Relaxed structures from a DFT study of Ni(iPr-amd)2 adsorbed on Al/Ni-terminated NiAl(110) precovered with 0.6 iPr-amd per nm²

They can include metastable forms and reference structures, such as a clean host or a free molecule. Learned potentials proposed many of the starting structures, and made any amorphous part.

A slab (Al56C24H51N6Ni57), relaxed in rev-vdW-DF2 with the first 56 atoms held:
194
Lattice="14.112 0 0 -4.704 11.6418 0 0 0 30" pbc="T T F"
Ni 0 0 6
Ni 7.056 0 6
Al 4.704 0.832 6
Al 11.76 0.832 6
Ni 2.352 1.663 6
Ni 9.408 1.663 6
Al 0 2.495 6
Al 7.056 2.495 6
Ni 4.704 3.326 6
Ni 11.76 3.326 6
Al 2.352 4.158 6
Al 9.408 4.158 6
Ni 0 4.989 6
Ni 7.056 4.989 6
Al -2.352 5.821 6
Al 4.704 5.821 6
Ni 2.352 6.652 6
Ni 9.408 6.652 6
Al 0 7.484 6
Al 7.056 7.484 6
Ni -2.352 8.316 6
Ni 4.704 8.316 6
Al 2.352 9.147 6
Al 9.408 9.147 6
Ni 0 9.979 6
Ni 7.056 9.979 6
Al -2.352 10.81 6
Al 4.704 10.81 6
Ni 3.528 0 8.037
Ni 10.584 0 8.037
Al 1.176 0.832 8.037
Al 8.232 0.832 8.037
Ni 5.88 1.663 8.037
Ni 12.936 1.663 8.037
Al 3.528 2.495 8.037
Al 10.584 2.495 8.037
Ni 1.176 3.326 8.037
Ni 8.232 3.326 8.037
Al -1.176 4.158 8.037
Al 5.88 4.158 8.037
Ni 3.528 4.989 8.037
Ni 10.584 4.989 8.037
Al 1.176 5.821 8.037
Al 8.232 5.821 8.037
Ni -1.176 6.652 8.037
Ni 5.88 6.652 8.037
Al 3.528 7.484 8.037
Al 10.584 7.484 8.037
Ni 1.176 8.316 8.037
Ni 8.232 8.316 8.037
Al -1.176 9.147 8.037
Al 5.88 9.147 8.037
Ni -3.528 9.979 8.037
Ni 3.528 9.979 8.037
Al 1.176 10.81 8.037
Al 8.232 10.81 8.037
Ni 7.056 0 10.019
Ni 2.332 1.677 10.02
Al 7.059 2.488 10.04
Ni 7.05 5 10
Al -2.346 5.803 10.035
Ni 9.418 6.646 10.012
Al 7.065 7.49 10.031
Ni -2.359 8.312 10.013
Ni 4.711 8.306 9.996
Al 2.366 9.151 10.029
Ni 0.001 9.986 10.015
Al 4.692 0.832 10.058
Al 11.761 0.828 10.09
Ni 9.444 1.678 10.091
Al -0.028 2.478 10.088
Ni 4.688 3.333 10.067
Ni 11.741 3.295 10.096
Al 9.407 4.158 10.056
Ni 0.026 4.987 10.083
Al 4.663 5.804 10.127
Al 0.002 7.48 10.078
Al 9.412 9.145 10.056
Ni 7.089 10.006 10.079
Al -2.356 10.821 10.053
Al 4.717 10.822 10.072
Ni 9.379 11.629 10.088
Al 2.376 4.182 10.159
Ni 2.329 6.628 10.15
Ni 5.941 6.678 11.948
Ni 1.226 8.374 11.937
Ni 10.61 0.007 12.045
Ni 5.869 1.68 11.964
Ni 1.136 3.295 11.993
Ni 8.242 3.315 11.956
Ni 10.594 4.984 11.957
Ni -1.232 6.639 11.955
Ni 8.233 8.317 11.954
Ni -3.539 9.976 11.963
Ni 3.506 9.988 11.973
Ni -1.189 11.625 11.989
Al 8.21 0.821 12.125
Ni 12.88 1.584 12.084
Al 3.492 2.456 12.129
Al 5.934 4.168 12.069
Al 8.255 5.819 12.136
Al 3.585 7.532 12.122
Al -1.178 9.144 12.104
Al 5.858 9.154 12.077
Al 1.17 0.828 12.16
Al -1.179 4.138 12.155
Al 10.568 7.485 12.162
Al 1.165 10.839 12.161
Ni 3.566 4.984 12.377
Al 1.154 5.827 12.396
Al 10.554 2.505 12.51
Al 8.234 10.743 12.579
H -0.554 6.964 14.097
Ni 11.737 0.709 14.345
H 5.42 2.966 14.338
N 1.345 6.263 14.291
H 6.585 8.307 14.326
H 9.953 4.965 14.434
N 3.431 5.215 14.395
H 6.25 5.484 14.442
N 10.629 2.343 14.487
H 1.15 8.912 14.634
H -3.582 9.526 14.564
N 8.224 10.798 14.594
H 8.12 3.16 14.677
H 12.172 3.699 14.731
H 5.768 9.852 14.708
H 1.047 3.327 14.766
H 3.547 10.208 14.798
C 0.196 6.962 14.922
H 3.8 2.611 14.975
C 2.457 5.932 14.971
H -0.556 8.982 15.117
C 6.448 9.08 15.097
C 9.454 11.312 15.117
C 9.589 1.699 15.221
C 4.723 3.178 15.164
H -2.551 10.844 15.161
C 11.26 3.445 15.305
C 0.393 8.443 15.28
C -3.517 10.34 15.302
N 0.052 0.917 15.42
H 2.156 1.184 15.433
H 7.443 1.699 15.432
C 4.438 4.667 15.352
C 10.39 4.701 15.409
C 5.731 5.476 15.415
H 8.542 8.877 15.428
C 8.284 2.402 15.458
C 7.783 9.679 15.509
N 9.96 0.534 15.628
H 2.429 11.359 15.553
H -0.741 5.182 15.716
H 11.01 5.548 15.733
H 5.536 6.524 15.678
C 1.146 3.041 15.826
C 3.246 10.651 15.761
C 1.257 1.534 15.981
H 5.963 8.595 15.957
H 5.182 2.782 16.087
H 9.579 4.583 16.142
C -0.475 6.19 16.054
H 2.036 3.534 16.239
H 6.415 5.048 16.167
H -1.399 6.718 16.339
H 0.672 8.608 16.334
H -3.525 9.896 16.312
H 8.281 2.903 16.441
H 0.266 3.403 16.372
H 3.985 4.718 16.353
C 2.623 6.437 16.396
H 2.837 9.85 16.395
C 4.431 11.295 16.481
H 12.331 2.087 16.643
H 3.658 6.75 16.582
H 1.982 7.299 16.573
C 11.68 2.971 16.699
H 5.108 10.473 16.748
H 0.145 6.101 16.956
C 7.743 10.162 16.968
H 2.361 5.67 17.142
H 7.115 11.06 17.061
H 12.226 3.78 17.208
H 10.802 2.732 17.319
H 8.738 10.419 17.355
C 1.411 1.167 17.463
H 1.557 0.089 17.615
H 7.332 9.368 17.61
H 7.933 1.051 17.688
C 8.732 0.307 17.808
H 2.279 1.692 17.892
H 0.512 1.476 18.021
H 9.595 0.793 18.286
H 3.656 11.17 18.491

A slab (Al56C24H51N6Ni57, net moment 0.9 μB), relaxed in rev-vdW-DF2 with the first 56 atoms held:
194
Lattice="14.112 0 0 -4.704 11.6418 0 0 0 30" pbc="T T F"
Ni 0 0 6
Ni 7.056 0 6
Al 4.704 0.832 6
Al 11.76 0.832 6
Ni 2.352 1.663 6
Ni 9.408 1.663 6
Al 0 2.495 6
Al 7.056 2.495 6
Ni 4.704 3.326 6
Ni 11.76 3.326 6
Al 2.352 4.158 6
Al 9.408 4.158 6
Ni 0 4.989 6
Ni 7.056 4.989 6
Al -2.352 5.821 6
Al 4.704 5.821 6
Ni 2.352 6.652 6
Ni 9.408 6.652 6
Al 0 7.484 6
Al 7.056 7.484 6
Ni -2.352 8.316 6
Ni 4.704 8.316 6
Al 2.352 9.147 6
Al 9.408 9.147 6
Ni 0 9.979 6
Ni 7.056 9.979 6
Al -2.352 10.81 6
Al 4.704 10.81 6
Ni 3.528 0 8.037
Ni 10.584 0 8.037
Al 1.176 0.832 8.037
Al 8.232 0.832 8.037
Ni 5.88 1.663 8.037
Ni 12.936 1.663 8.037
Al 3.528 2.495 8.037
Al 10.584 2.495 8.037
Ni 1.176 3.326 8.037
Ni 8.232 3.326 8.037
Al -1.176 4.158 8.037
Al 5.88 4.158 8.037
Ni 3.528 4.989 8.037
Ni 10.584 4.989 8.037
Al 1.176 5.821 8.037
Al 8.232 5.821 8.037
Ni -1.176 6.652 8.037
Ni 5.88 6.652 8.037
Al 3.528 7.484 8.037
Al 10.584 7.484 8.037
Ni 1.176 8.316 8.037
Ni 8.232 8.316 8.037
Al -1.176 9.147 8.037
Al 5.88 9.147 8.037
Ni -3.528 9.979 8.037
Ni 3.528 9.979 8.037
Al 1.176 10.81 8.037
Al 8.232 10.81 8.037
Al 7.071 2.501 10.043
Ni 4.715 3.32 10.011
Al 9.391 4.152 10.028
Ni 2.347 6.644 10.016
Al -0.023 7.467 10.05
Ni -2.361 8.315 10.032
Ni 4.719 8.325 10.016
Ni 7.069 9.986 10.023
Al 4.72 10.832 10.043
Ni 9.413 11.62 10.016
Al 4.689 0.807 10.133
Al 11.762 0.837 10.057
Ni 2.36 1.644 10.067
Ni 9.431 1.686 10.063
Al -0.007 2.489 10.052
Ni 11.742 3.321 10.076
Al 2.35 4.153 10.058
Ni -0.03 4.965 10.062
Ni 7.065 5.007 10.057
Al 4.704 5.82 10.054
Al 11.752 5.821 10.06
Ni 9.393 6.647 10.055
Al 7.066 7.484 10.068
Al 2.357 9.143 10.082
Al 9.414 9.14 10.053
Ni 0.023 9.99 10.147
Al -2.312 10.814 10.142
Ni 2.34 11.634 10.098
Ni 10.435 5.041 11.917
Ni 1.141 8.248 11.945
Ni 10.604 0.04 11.987
Ni 5.946 1.716 11.957
Ni 12.907 1.664 11.957
Ni 1.171 3.294 11.978
Ni 8.256 3.377 11.98
Ni 3.535 5.007 11.981
Ni -1.193 6.616 12.013
Ni 5.912 6.638 11.967
Ni 8.247 8.303 11.977
Ni -3.579 9.942 12
Ni 3.612 9.988 11.95
Al 1.126 0.808 12.098
Al 3.557 2.546 12.105
Al 5.887 4.163 12.14
Al 1.183 5.791 12.138
Al 3.54 7.483 12.123
Al 5.912 9.159 12.144
Al 8.271 0.859 12.151
Al -1.22 4.15 12.238
Al 10.595 7.477 12.203
Al -1.21 9.094 12.155
Al 8.221 10.804 12.177
Ni -1.109 11.637 12.288
Al 1.239 10.779 12.366
Al 10.612 2.556 12.611
Al 8.286 5.872 12.748
H 6.162 6.424 14.012
Ni 11.173 4.765 14.102
H 2.936 9.668 14.099
H 2.246 1.393 14.213
N 3.823 0.084 14.291
H 8.103 3.207 14.263
N 1.155 10.625 14.293
N 10.723 2.764 14.619
H 0.282 5.497 14.611
H 1.283 7.948 14.638
N 8.096 6.281 14.66
H 13.381 1.017 14.776
C 2.827 0.911 15.021
C 6.672 6.528 15.007
H 6.873 8.708 14.98
C 2.244 9.867 14.951
C 0.137 11.196 14.965
H 11.74 0.442 15.113
H 9.425 1.15 15.053
H 0.513 2.958 15.128
H 5.212 8.099 15.125
H -2.737 8.676 15.076
H -3.458 11.075 15.101
C 11.997 2.573 15.175
H 4.33 2.468 15.266
C 8.364 3.007 15.317
N -1.449 3.679 15.307
H 6.098 4.456 15.342
N 10.353 6.166 15.29
C 12.496 1.177 15.417
C 9.619 2.167 15.448
H -1.743 6.416 15.437
C 1.812 8.485 15.442
C 9.104 6.55 15.529
C 6.251 7.935 15.458
H 1.672 5.002 15.606
C 0.574 5.061 15.578
H 7.835 0.058 15.718
H 2.7 7.891 15.721
C 1.789 0.094 15.796
C 3.434 2.1 15.79
H 7.506 2.486 15.774
H 2.709 2.927 15.81
C -0.046 3.676 15.764
H 8.509 3.974 15.818
C 6.042 5.424 15.86
H 4.133 10.25 15.93
H 4.976 5.653 16.026
C -2.606 6.729 16.047
C 3.101 10.632 15.97
C -2.518 8.259 16.072
H 1.067 0.775 16.267
H 1.149 8.523 16.321
H -1.487 8.552 16.334
H 0.247 5.75 16.371
H 12.793 0.989 16.457
H 6.272 8.082 16.547
C 0.222 11.251 16.476
H 8.559 8.371 16.567
H -2.489 11.104 16.585
H 5.631 0.397 16.782
H 3.706 1.871 16.829
H 6.527 5.31 16.843
C 8.764 7.316 16.794
H -3.191 8.733 16.799
C 9.951 2.068 16.942
H 0.596 10.303 16.872
H -0.736 11.454 16.949
H 2.749 10.529 17.006
H 10.722 1.326 17.18
C 0.088 3.278 17.242
H 10.274 3.05 17.324
H 11.66 4.995 17.339
H 7.869 6.894 17.263
C -2.384 6.088 17.424
H 9.039 1.782 17.489
H -0.258 2.26 17.458
H 1.144 3.342 17.545
H 9.569 7.273 17.523
H -1.376 6.343 17.79
H -0.485 3.973 17.871
H 11.017 6.421 18.192

A slab (Al56C8H17N2Ni56), relaxed in rev-vdW-DF2 with the first 56 atoms held:
139
Lattice="14.112 0 0 -4.704 11.6418 0 0 0 30" pbc="T T F"
Ni 0 0 6
Ni 7.056 0 6
Al 4.704 0.832 6
Al 11.76 0.832 6
Ni 2.352 1.663 6
Ni 9.408 1.663 6
Al 0 2.495 6
Al 7.056 2.495 6
Ni 4.704 3.326 6
Ni 11.76 3.326 6
Al 2.352 4.158 6
Al 9.408 4.158 6
Ni 0 4.989 6
Ni 7.056 4.989 6
Al -2.352 5.821 6
Al 4.704 5.821 6
Ni 2.352 6.652 6
Ni 9.408 6.652 6
Al 0 7.484 6
Al 7.056 7.484 6
Ni -2.352 8.316 6
Ni 4.704 8.316 6
Al 2.352 9.147 6
Al 9.408 9.147 6
Ni 0 9.979 6
Ni 7.056 9.979 6
Al -2.352 10.81 6
Al 4.704 10.81 6
Ni 3.528 0 8.037
Ni 10.584 0 8.037
Al 1.176 0.832 8.037
Al 8.232 0.832 8.037
Ni 5.88 1.663 8.037
Ni 12.936 1.663 8.037
Al 3.528 2.495 8.037
Al 10.584 2.495 8.037
Ni 1.176 3.326 8.037
Ni 8.232 3.326 8.037
Al -1.176 4.158 8.037
Al 5.88 4.158 8.037
Ni 3.528 4.989 8.037
Ni 10.584 4.989 8.037
Al 1.176 5.821 8.037
Al 8.232 5.821 8.037
Ni -1.176 6.652 8.037
Ni 5.88 6.652 8.037
Al 3.528 7.484 8.037
Al 10.584 7.484 8.037
Ni 1.176 8.316 8.037
Ni 8.232 8.316 8.037
Al -1.176 9.147 8.037
Al 5.88 9.147 8.037
Ni -3.528 9.979 8.037
Ni 3.528 9.979 8.037
Al 1.176 10.81 8.037
Al 8.232 10.81 8.037
Ni 9.421 1.67 10.024
Al 7.074 2.503 10.042
Ni 4.715 3.324 10.025
Ni 11.762 3.324 10.044
Ni 0.003 4.976 10.043
Ni 7.058 4.991 10.044
Ni 2.348 6.644 10.029
Ni 9.409 6.647 10.042
Ni -2.365 8.312 10.026
Ni 4.716 8.316 10.028
Ni 7.061 9.978 10.043
Al 4.715 10.819 10.049
Ni 9.401 11.621 10.016
Al 4.691 0.814 10.141
Al 11.764 0.83 10.064
Ni 2.368 1.648 10.069
Al -0.001 2.49 10.062
Al 2.36 4.154 10.066
Al 9.414 4.161 10.068
Al 4.706 5.821 10.072
Al 11.76 5.815 10.072
Al -0.014 7.471 10.052
Al 7.058 7.482 10.071
Al 2.354 9.139 10.08
Al 9.397 9.132 10.053
Ni 0.014 9.991 10.126
Al -2.326 10.812 10.118
Ni 2.333 11.629 10.105
Ni 5.964 1.739 11.96
Ni 12.912 1.66 11.992
Ni 1.193 3.31 11.987
Ni 8.241 3.344 11.992
Ni 3.535 5.002 11.997
Ni 10.586 4.979 11.999
Ni -1.175 6.622 11.998
Ni 5.885 6.66 11.997
Ni 1.142 8.27 11.964
Ni 8.233 8.307 11.998
Ni -3.587 9.931 11.967
Ni 3.58 9.995 11.959
Ni 5.892 11.639 11.986
Al 1.113 0.824 12.077
Al 8.279 0.864 12.144
Al 3.561 2.523 12.146
Al -1.218 9.09 12.148
Al 10.582 2.495 12.201
Al -1.167 4.14 12.197
Al 5.887 4.179 12.205
Al 1.181 5.803 12.196
Al 8.236 5.825 12.2
Al 3.525 7.49 12.163
Al 10.582 7.462 12.202
Al 5.892 9.143 12.196
Al 8.221 10.805 12.205
Ni -1.183 11.615 12.235
Al 1.19 10.802 12.331
H 3.054 10.246 14.038
H 1.686 0.599 14.132
N -1.075 11.593 14.232
N 1.129 10.88 14.252
H 1.793 8.351 14.918
H -3.179 9.973 14.859
C 2.379 10.437 14.913
C 0.027 11.279 14.915
C 2.379 0.317 14.951
H 7.79 0.834 15.208
H 3.039 2.365 15.295
C 2.277 9.072 15.596
C -3.03 10.769 15.606
C 3.118 11.504 15.726
C 2.435 1.594 15.799
H 3.289 8.701 15.822
H 4.175 11.211 15.823
H 1.413 1.992 15.898
H -4.023 11.084 15.964
C 0.09 11.424 16.418
H 1.711 9.084 16.539
H -2.484 10.339 16.456
H 7.421 0.001 16.739
H 5.141 0.797 16.666
H 2.834 1.446 16.809
H 0.792 10.715 16.857
H -0.879 11.275 16.893
